Within r²SCAN, FePtSb4 (P2_1/c, no. 14) is found to have a magnetic moment per atom of 0.00 μB per atom. Within r2SCAN+rVV10, AgOF (Immm, no. 71) is found to have a magnetic moment per atom of 0.00 μB per atom. Y2PdAg (Fm-3m, no. 225) was studied in r²SCAN, where its magnetic moment per atom equals 0.00 μB per atom. Y3CuGe2 (Pnma, no. 62) was studied in r2SCAN+rVV10, where its magnetic moment per atom equals 0.00 μB per atom. Within r2SCAN+rVV10, Ce5Sb4As (I4/mmm, no. 139) is found to have a magnetic moment per atom of 0.00 μB per atom. Within r2SCAN+rVV10, In2Ta2NbS6 (R32, no. 155) is found to have a magnetic moment per atom of 0.00 μB per atom. CuZn2AlS4 (I-42m) was studied in r2SCAN+rVV10, where its magnetic moment per atom equals 0.00 μB per atom. GdCuSi (P6_3/mmc, no. 194) was studied in r²SCAN (remark: the magnetic order is undecided), where its magnetic moment per atom equals 2.38 μB per atom. As measured, GdCuSi (AlB2 type, P6/mmm) has a saturation moment per atom of 2.3 μB. Within r2SCAN+rVV10, Ge3As2Se6 (R-3m, no. 166) is found to have a magnetic moment per atom of 0.00 μB per atom. LiMgInSe3 (Cm) was studied in r2SCAN+rVV10, where its magnetic moment per atom equals 0.00 μB per atom. Rh2CdGe (Fm-3m, no. 225) was studied in r²SCAN, where its magnetic moment per atom equals 0.00 μB per atom. CuInSn3S8 (R3m, no. 160) was studied in r2SCAN+rVV10, where its magnetic moment per atom equals 0.00 μB per atom. Within r2SCAN+U, Ni8Sn7Ge(BO3)16 (R-3) (remark: the magnetic order is undecided) is found to have a magnetic moment per atom of 0.00 μB per atom. Within HSE, Ca3Cu12CdSn16O48 (Fm-3, no. 202) (remark: the magnetic order is undecided) is found to have a magnetic moment per atom of 0.15 μB per atom. La4Ru (Pnma) was studied in r2SCAN+rVV10, where its magnetic moment per atom equals 0.00 μB per atom. Within r²SCAN, K24Ag7InF48 (P-1, no. 2) (remark: the magnetic order is undecided) is found to have a magnetic moment per atom of 0.07 μB per atom. Ba2Sb2O7 (Cmcm, no. 63) was studied in r²SCAN, where its magnetic moment per atom equals 0.00 μB per atom. Zr3Ag4 (I4/mmm, no. 139) was studied in r²SCAN (remark: the magnetic order is undecided), where its magnetic moment per atom equals 0.07 μB per atom. Sc2Ti2O7 (Fd-3m, no. 227) was studied in HSE, where its magnetic moment per atom equals 0.00 μB per atom. Y2ZnSi3 (Imm2, no. 44) was studied in r²SCAN, where its magnetic moment per atom equals 0.00 μB per atom. ZnBe2Se3 (Fdd2, no. 43) was studied in r2SCAN+rVV10, where its magnetic moment per atom equals 0.00 μB per atom. BaCu2GeS4 (P3_121, no. 152) was studied in HSE, where its magnetic moment per atom equals 0.00 μB per atom. Within r²SCAN, Zr3O3N2 (Cmcm, no. 63) is found to have a magnetic moment per atom of 0.00 μB per atom. Hf36NiSi17C18 (P-6m2, no. 187) was studied in r²SCAN, where its magnetic moment per atom equals 0.00 μB per atom.